{"compound": "MoRhSi", "space_group": "Pnma", "method": "time-dependent LDA", "main EELS peak energy (TDDFT) [eV]": 24.0}